Calculated properties

| Compound | Case | Method | Remark | Result |
|---|---|---|---|---|
| γ2′-CdAu | - | PBEsol | not checked against measurements | product ρλ of resistivity and mean free path (constant mean free path, along a) 8.61 ×10⁻¹⁶ Ω m²; product ρλ of resistivity and mean free path (constant mean free path, along b) 8.89 ×10⁻¹⁶ Ω m²; product ρλ of resistivity and mean free path (constant mean free path, along c) 9.60 ×10⁻¹⁶ Ω m²; product ρλ of resistivity and mean free path (constant mean free path, averaged over directions) 9.02 ×10⁻¹⁶ Ω m² |
| the gas-phase reaction BBr3 → BBr2 + Br | - | r²SCAN-D4//PBE0-D3(BJ) | not checked against measurements | reaction enthalpy at 298 K 397.9 kJ/mol |
| an intermediate of the gas-phase oxidative addition Ir(EtCp) + CH4 → IrH(EtCp)(CH3) | triplet, with both the old and the new bonds | ωB97X-D3(BJ) | - | entropy at 298 K and 1 bar relative to the separated reactants -135.2 J/(mol K); Ir-H distance (additional bond between the two reactants) 2.00 Å; Ir-H Mayer bond order (additional bond between the two reactants) 0.17; total Hirshfeld charge on the first reactant's atoms -0.10 e; net spin population on the first reactant's atoms 1.85 |
| amorphous In-Ga-Zn oxide (In:Ga:Zn = 1:2:1) | O atom (bonded to 1 In, 2 Ga and 1 Zn; 2.35 Å from the defect) at an O vacancy holding two H (charge 0; as two H on metals; the missing O was bonded to 1 Ga and 3 Zn; nearest metals Zn at 1.7 Å, Zn at 1.9 Å, Zn at 1.9 Å, Ga at 2.4 Å and In at 3.5 Å) | r2SCAN | such values missed their lab check; a learned potential made the glass; includes a lasting rearrangement of the glass | quadrupole coupling C_Q of ¹⁷O -3.15 MHz; field-gradient asymmetry η 0.75 |
| gaseous Co(acac)2⁺ | quintet, cation of: bis(acetylacetonato)cobalt | PBE0-D3(BJ)//ωB97X-D3(BJ) | the triplet is spin-contaminated, so the true gap may differ much | electronic energy of the triplet relative to the quintet 0.47 eV |
| bare W(110) | reaction [C4H9O3P]H* + MoO2Cl2 → [C4H9O3P]MoOCl2(OH)* at a full inhibitor layer of butylphosphonic acid (bound by BuPO3H2 → PC4H10O3* + ½ H2; 5.4 per nm²), less one molecule per cell,, 1.48 nm² cell | r²SCAN+rVV10 | its electronic state is in doubt; the reference layer relaxed to a lower form | reacting H-O distance at the transition state (shorter of two) 1.15 Å; reacting H-O distance at the transition state (longer of two) 1.23 Å; reacting Mo-O distance at the transition state 2.84 Å |
| hydrogen-covered silicon (001)-2×1 surface with its in-plane lattice parameter changed by +1.5% | reaction GeH4(g) + H* → GeH3* + H2(g) (exchange with a surface group; the molecule's Ge atom gives one of its own H atoms to the leaving group, and takes the surface's) at a surface Si atom, cell cross-section 2.44 nm² parallel to the surface | rev-vdW-DF2//r²SCAN+rVV10 | not checked against measurements | adsorption energy before reaction (negative if bound) -0.21 eV; reaction energy (from the separated reactants to the separated products) -0.34 eV; reaction energy (from the separated reactants to the adsorbed products, before desorption) -0.38 eV; desorption energy of the gaseous product 0.04 eV |
| gas-phase dissociation TiCl4(OMe2)⁺ → TiCl4⁺ + Me2O | - | ωB97M-V//ωB97X-D3(BJ) | not checked against measurements | dissociation energy at 0 K 2.03 eV |
| the gas-phase dissociative ionization e⁻ + CdBr → Cd + Br⁺ + 2 e⁻ | - | r²SCAN-D4//ωB97X-D3(BJ) | not checked against measurements | thermochemical threshold energy at 0 K 13.53 eV |
| Cr–Ge pair (neutral atoms, isolated) | head-on approach along the lowest potential curve found, at the stated c.m. energy | scalar-relativistic ωB97M-V | not checked against measurements | distance of closest approach (at 1000 eV) 0.535 Å; distance of closest approach (at 3000 eV) 0.3778 Å |
| gas-phase reaction La(OEt)3 → La(OH)(OEt)2 + C2H4 | - | r²SCAN-D4//PBE0-D3(BJ) | not checked against measurements | activation enthalpy at 298 K (one step) 264.7 kJ/mol |
| an isolated pair of neutral Rb and Tc atoms | lowest electronic state found, relative to the separate atoms | scalar-relativistic MP2 | not checked against measurements | interaction energy (1 Å apart) 194.4 eV; interaction energy (1.1 Å apart) 124.1 eV; interaction energy (1.2 Å apart) 79.92 eV; interaction energy (1.3 Å apart) 52.17 eV; interaction energy (1.4 Å apart) 34.36 eV; interaction energy (1.5 Å apart) 22.42 eV |
| amorphous InZnO_x (In/Zn = 2/1) | In atom (neighbours O at 2.07, 2.08, 2.23, 2.25, 2.43 and 2.59 Å; nearest metal In at 3.29 Å; 5.42 Å from the defect) at an O vacancy (charge +1; the missing O was bonded to 3 In; nearest metals In at 1.8 Å, In at 2.3 Å, In at 3.4 Å, In at 3.6 Å and In at 3.7 Å) | LAK on r²SCAN geometries | not checked against measurements; a learned potential made the glass; it may ionize in a larger cell; the isotropic part lacks core polarization; this form is never the stable one in HSE06 | isotropic ¹¹⁵In hyperfine coupling 87.0 MHz; principal ¹¹⁵In hyperfine value (smallest in size) 83.0 MHz; principal ¹¹⁵In hyperfine value (middle in size) 84.0 MHz; principal ¹¹⁵In hyperfine value (largest in size) 95.0 MHz |
| elementary step MoO₂Cl* + * → MoO₂* + Cl* on Mo₅Si₃(110) with Si termination | - | harmonic transition-state theory on r²SCAN+rVV10//rev-vdW-DF2 | the same calculation in rev-vdW-DF2 missed its lab check on barriers; the saddle is mainly another motion than the bond's breaking | log10 of the forward rate constant in s⁻¹ (200 °C) 4.4; log10 of the forward rate constant in s⁻¹ (300 °C) 6.0; log10 of the forward rate constant in s⁻¹ (400 °C) 7.1; log10 of the backward rate constant in s⁻¹ (300 °C, per site at unit coverages) 5.3 |
| amorphous InGaZnO4 of low density (5.53 g/cm³) | Ga atom (bonded to 4 O; 3.88 Å from the defect) at an O vacancy holding two H (charge +2; as one H on metal and a hydroxyl; the missing O was bonded to 1 In and 2 Ga; nearest metals Ga at 1.7 Å, In at 2.2 Å, Ga at 2.5 Å, Zn at 3.0 Å and Ga at 3.5 Å) | r2SCAN | such values missed their lab check; a learned potential made the glass | quadrupole coupling C_Q of ⁷¹Ga -10.3 MHz; field-gradient asymmetry η 0.53 |
| free-standing (111) slab of polar orthorhombic (Pca21) Hf₀.₅Zr₀.₅O₂ with 5 cation layers | polar axis c, Hf and Zr in alternate planes, in-plane lattice relaxed, with areas as cut, with 1 × (OH⁻ added on the positive face and H⁺ added on the negative face) per 45 Å² cell | r²SCAN+rVV10 | not checked against measurements | surface energy (mean of both faces, relative to the crystal and free H2O at 0 K) 1.15 J/m²; energy relative to the bulk monoclinic (P21/c) phase and free H2O at 0 K 364.4 meV per cation; energy of the crystal that it was cut from relative to the bulk monoclinic (P21/c) phase 38.7 meV per cation; energy change from the bare film (per pair of charges put on the faces, taking up H2O, negative if favorable) -2.710 eV |